| formula | space group | method | remark | net magnetic moment μ [μB/atom] |
|---|---|---|---|---|
| tetragonal Fe₄CoNiPd₂Al₈ | P4/mmm, tetragonal | r2SCAN+rVV10 | - | 0.2 |
| tetragonal Zr₂SiO₆ | P4₂/mnm, tetragonal | r2SCAN | - | 0.0 |
| hexagonal MnSe (manganese selenide) | P6₃mc, hexagonal | r2SCAN | - | 0.0 |
| monoclinic CrS (chromium(II) sulfide) | P2₁/c, monoclinic | HSE06 | - | 0.0 |
| BeF2 | P21/c | r2SCAN0 | - | 0.0 |
| hexagonal CuBS₂ | P6₃/m, hexagonal | r2SCAN | - | 0.0 |
| orthorhombic KNaTiF₆ | P2₁2₁2₁, orthorhombic | r2SCAN | - | 0.0 |
| HfMn2 | R-3m | r2SCAN | - | 0.7 |
| ZrV2O6 | Pbcn | r2SCAN+U | - | 0.2 |
| hexagonal TbPtIn | P6̄2m, hexagonal | r2SCAN | 4f moments left out | 0.0 |
| monoclinic NaV(SO₄)F₂ | P2₁/m, monoclinic | r2SCAN+U | - | 0.0 |
| orthorhombic Y₉C | Cmcm, orthorhombic | r2SCAN | - | 0.2 |